Computed values

NScZr in P3m1, O-for-N substitution, 1 in every 9 substituted; DFT (LDA); DOS within ~0.4 eV of EF 0.804 states/eV per atom